Calculated properties

Crystal	System	Theory	d(Ru–Cl) for the bond broken by the reaction [Å]	Mayer bond order of the Ru–Cl bond broken in the reaction	d(Al–C) for the bond broken by the reaction [Å]	Mayer bond order of the Al–C bond broken in the reaction	r_Ru–C (bond formed during the reaction) [Å]	MBO of the Ru–C bond that forms in the reaction
the product complex of the gas-phase ligand exchange Ru(CH3)Cl3 + Al(CH3)3 → Ru(CH3)2Cl2 + Al(CH3)2Cl	singlet	ωB97X-D3(BJ)	2.49	0.51	3.90	0.00	1.98	1.14